Relaxed structures from a DFT study of Ga on Sb's site next to interstitial H in GaSb (F-43m)

They can include metastable forms, forms that only their symmetry keeps from distorting, and reference structures, such as a clean host or a free molecule. Many lattices were held, and may come from another functional. Learned potentials proposed many of the starting structures, and made any amorphous part.

A supercell with the defect (33 Ga, 1 H and 31 Sb atoms, charge -1), relaxed in r2SCAN:
65
Lattice="0.0002 0 -12.2639 12.2651 0 -0.0002 0 -12.2653 0" pbc="T T T"
Ga 6.116 -12.247 -12.257
Ga 3.07 -9.211 -12.26
Ga 0.022 -6.127 -12.251
Ga 9.188 -3.046 -12.258
Sb 1.56 -4.568 -10.751
Sb 1.508 -10.734 -10.741
Sb 7.673 -10.727 -10.729
Sb 4.596 -7.659 -10.734
Sb 10.737 -7.662 -10.726
Sb 7.657 -4.597 -10.734
Sb 4.602 -1.54 -10.728
Sb 10.737 -1.513 -10.746
Ga 3.073 -12.246 -9.214
Ga 0.009 -9.202 -9.199
Ga 6.13 -9.195 -9.201
Ga 3.051 -6.12 -9.213
Ga 9.197 -6.124 -9.201
Ga 6.132 -3.053 -9.199
Ga 12.257 -3.068 -9.22
Ga 9.201 -0.006 -9.2
Sb 4.602 -10.727 -7.658
Sb 10.736 -10.736 -7.664
Sb 1.542 -7.675 -7.677
Sb 7.667 -7.664 -7.664
Sb 4.597 -4.595 -7.673
Sb 10.735 -4.597 -7.663
Sb 1.531 -1.527 -7.684
Sb 7.665 -1.532 -7.666
Ga 12.263 -6.163 -6.158
Ga 0.033 -12.243 -6.128
Ga 3.061 -9.196 -6.124
Ga 9.199 -9.203 -6.131
Ga 6.13 -6.123 -6.134
Ga 9.194 -3.057 -6.137
Ga 3.071 -3.046 -6.143
Ga 6.129 -0.008 -6.129
Sb 1.578 -10.746 -4.573
Sb 7.666 -10.736 -4.595
Sb 4.604 -7.661 -4.595
Sb 10.738 -7.68 -4.593
Sb 1.548 -4.644 -4.646
Sb 7.668 -4.597 -4.596
Sb 4.583 -1.514 -4.593
Sb 10.713 -1.498 -4.617
Ga 12.105 -3.235 -3.225
Ga 0.004 -9.226 -3.064
Ga 6.132 -9.201 -3.058
Ga 9.175 -6.163 -3.067
Ga 6.111 -3.068 -3.075
Ga 9.201 -12.243 -3.034
Ga 3.077 -6.126 -3.046
Ga 3.004 -0.083 -2.981
H 0.851 -2.457 -2.22
Sb 4.59 -10.732 -1.558
Sb 10.757 -10.745 -1.49
Sb 1.534 -7.673 -1.533
Sb 7.654 -7.674 -1.524
Sb 4.578 -4.568 -1.508
Sb 10.686 -4.644 -1.515
Sb 7.647 -1.528 -1.535
Ga 1.735 -1.313 -1.33
Ga 3 -2.957 -0.067
Ga 0.082 -0.083 -0.064
Ga 9.206 -9.196 -0.006
Ga 6.116 -6.12 -0.017

A supercell with the defect (33 Ga, 1 H and 31 Sb atoms, charge -1), relaxed in HSE06:
65
Lattice="0.0002 0 -12.2639 12.2651 0 -0.0002 0 -12.2653 0" pbc="T T T"
Ga 6.116 -12.247 -12.257
Ga 3.07 -9.213 -12.26
Ga 0.021 -6.128 -12.252
Ga 9.187 -3.047 -12.259
Sb 1.507 -10.731 -10.738
Sb 7.672 -10.726 -10.729
Sb 4.596 -7.66 -10.735
Sb 10.736 -7.661 -10.726
Sb 1.558 -4.571 -10.75
Sb 7.656 -4.596 -10.734
Sb 4.606 -1.54 -10.725
Sb 10.733 -1.514 -10.743
Ga 3.074 -12.247 -9.215
Ga 0.008 -9.2 -9.197
Ga 6.13 -9.194 -9.201
Ga 3.051 -6.122 -9.213
Ga 9.197 -6.124 -9.201
Ga 6.134 -3.052 -9.196
Ga 12.257 -3.069 -9.22
Ga 9.201 -0.006 -9.199
Sb 4.602 -10.726 -7.659
Sb 10.736 -10.735 -7.664
Sb 1.542 -7.673 -7.677
Sb 7.667 -7.663 -7.664
Sb 4.596 -4.596 -7.675
Sb 10.734 -4.596 -7.664
Sb 1.531 -1.527 -7.685
Sb 7.666 -1.53 -7.664
Ga 12.263 -6.163 -6.158
Ga 0.033 -12.244 -6.13
Ga 3.062 -9.194 -6.126
Ga 9.2 -9.204 -6.131
Ga 6.129 -6.124 -6.135
Ga 9.194 -3.057 -6.136
Ga 3.071 -3.046 -6.144
Ga 6.131 -0.006 -6.13
Sb 1.575 -10.741 -4.579
Sb 7.667 -10.735 -4.595
Sb 4.604 -7.661 -4.595
Sb 10.737 -7.679 -4.594
Sb 1.548 -4.645 -4.647
Sb 7.667 -4.596 -4.597
Sb 4.587 -1.514 -4.598
Sb 10.713 -1.499 -4.618
Ga 12.107 -3.236 -3.224
Ga 0.003 -9.226 -3.063
Ga 6.133 -9.2 -3.058
Ga 9.173 -6.163 -3.068
Ga 6.111 -3.068 -3.075
Ga 9.201 -12.244 -3.033
Ga 3.078 -6.127 -3.045
Ga 3.01 -0.077 -2.992
H 0.858 -2.476 -2.212
Sb 4.593 -10.731 -1.559
Sb 10.752 -10.741 -1.491
Sb 1.534 -7.674 -1.533
Sb 7.653 -7.673 -1.524
Sb 4.58 -4.571 -1.508
Sb 10.684 -4.645 -1.518
Sb 7.646 -1.528 -1.535
Ga 1.736 -1.307 -1.329
Ga 3.005 -2.962 -0.061
Ga 0.073 -0.077 -0.057
Ga 9.205 -9.194 -0.004
Ga 6.117 -6.121 -0.016

A supercell with the defect (33 Ga, 1 H and 31 Sb atoms, charge -1), relaxed in PBEsol:
65
Lattice="0.0002 0 -12.2639 12.2651 0 -0.0002 0 -12.2653 0" pbc="T T T"
Ga 6.116 -12.239 -12.258
Ga 0.021 -6.12 -12.253
Sb 1.501 -10.739 -10.751
Sb 1.561 -4.56 -10.757
Sb 7.674 -10.721 -10.729
Sb 4.591 -7.661 -10.739
Sb 10.738 -7.653 -10.723
Sb 7.652 -4.597 -10.737
Sb 4.608 -1.532 -10.723
Sb 10.728 -1.517 -10.747
Ga 3.073 -12.239 -9.215
Ga 0.006 -9.206 -9.203
Ga 6.129 -9.191 -9.203
Ga 3.045 -6.121 -9.22
Ga 9.196 -6.117 -9.199
Ga 6.135 -3.054 -9.196
Ga 12.255 -3.067 -9.222
Ga 9.197 -0.007 -9.199
Sb 4.601 -10.721 -7.657
Sb 10.735 -10.738 -7.664
Sb 1.54 -7.678 -7.684
Sb 7.666 -7.661 -7.665
Sb 4.593 -4.598 -7.68
Sb 10.735 -4.591 -7.66
Sb 1.529 -1.523 -7.69
Sb 7.67 -1.535 -7.661
Ga 12.261 -6.169 -6.162
Ga 3.068 -3.047 -6.151
Ga 0.039 -12.238 -6.129
Ga 3.065 -9.185 -6.124
Ga 9.198 -9.204 -6.132
Ga 6.132 -6.118 -6.137
Ga 9.208 -3.048 -6.122
Ga 6.131 -0.007 -6.134
Sb 1.546 -4.647 -4.655
Sb 1.584 -10.739 -4.575
Sb 7.666 -10.737 -4.597
Sb 4.607 -7.653 -4.593
Sb 10.737 -7.682 -4.594
Sb 7.671 -4.592 -4.597
Sb 4.584 -1.517 -4.603
Sb 10.729 -1.486 -4.602
Ga 12.119 -3.232 -3.213
Ga 0.004 -9.227 -3.062
Ga 6.128 -9.206 -3.06
Ga 9.168 -6.168 -3.07
Ga 6.109 -3.067 -3.077
Ga 9.202 -12.237 -3.027
Ga 3.076 -6.12 -3.046
Ga 3.003 -0.092 -2.996
H 0.918 -2.578 -2.148
Sb 4.579 -10.739 -1.565
Sb 10.756 -10.739 -1.483
Sb 1.532 -7.669 -1.534
Sb 7.647 -7.677 -1.526
Sb 4.574 -4.56 -1.506
Sb 10.677 -4.647 -1.521
Sb 7.641 -1.523 -1.538
Ga 1.728 -1.307 -1.338
Ga 3.005 -2.942 -0.061
Ga 0.07 -0.093 -0.064
Ga 3.065 -9.214 -0.001
Ga 9.207 -9.185 -0.002
Ga 6.111 -6.12 -0.02
Ga 9.18 -3.047 0.001

A supercell with the defect (33 Ga, 1 H and 31 Sb atoms, charge -1), relaxed in RPBE:
65
Lattice="0.0002 0 -12.2639 12.2651 0 -0.0002 0 -12.2653 0" pbc="T T T"
Ga 6.112 -12.233 -12.259
Ga 9.207 -9.171 -12.257
Ga 0.022 -6.114 -12.253
Ga 9.174 -3.046 -12.262
Sb 1.491 -10.753 -10.765
Sb 1.564 -4.553 -10.759
Sb 7.672 -10.716 -10.73
Sb 4.585 -7.667 -10.746
Sb 10.742 -7.643 -10.716
Sb 7.649 -4.603 -10.74
Sb 4.618 -1.529 -10.712
Sb 10.719 -1.518 -10.742
Ga 3.071 -12.233 -9.218
Ga 0.005 -9.216 -9.212
Ga 6.126 -9.187 -9.205
Ga 3.042 -6.123 -9.226
Ga 9.194 -6.109 -9.192
Ga 6.141 -3.06 -9.19
Ga 12.254 -3.067 -9.222
Ga 9.19 -0.003 -9.197
Sb 4.6 -10.716 -7.658
Sb 10.732 -10.737 -7.665
Sb 1.539 -7.684 -7.692
Sb 7.665 -7.658 -7.665
Sb 4.591 -4.603 -7.683
Sb 10.736 -4.585 -7.653
Sb 1.529 -1.52 -7.692
Sb 7.678 -1.541 -7.654
Ga 12.262 -6.172 -6.169
Ga 3.069 -3.046 -6.158
Ga 0.046 -12.228 -6.131
Ga 3.074 -9.171 -6.123
Ga 9.198 -9.199 -6.133
Ga 6.138 -6.109 -6.136
Ga 9.228 -3.033 -6.103
Ga 6.133 -0.005 -6.141
Sb 1.549 -4.648 -4.661
Sb 1.589 -10.727 -4.58
Sb 7.667 -10.738 -4.6
Sb 10.737 -7.679 -4.594
Sb 4.614 -7.643 -4.588
Sb 7.678 -4.584 -4.596
Sb 4.588 -1.518 -4.612
Sb 10.75 -1.47 -4.581
Ga 12.131 -3.234 -3.201
Ga 0.003 -9.225 -3.063
Ga 6.12 -9.216 -3.063
Ga 9.162 -6.171 -3.069
Ga 6.108 -3.067 -3.077
Ga 9.2 -12.228 -3.019
Ga 3.076 -6.114 -3.043
Ga 2.988 -0.107 -3.016
H 0.957 -2.663 -2.109
Sb 4.566 -10.753 -1.576
Sb 10.751 -10.727 -1.477
Sb 1.53 -7.666 -1.535
Sb 7.639 -7.684 -1.528
Sb 4.571 -4.553 -1.501
Sb 10.671 -4.648 -1.518
Sb 7.638 -1.521 -1.537
Ga 1.71 -1.323 -1.357
Ga 3.012 -2.928 -0.054
Ga 0.05 -0.108 -0.078
Ga 3.059 -9.223 -0.008
Ga 6.105 -6.124 -0.024
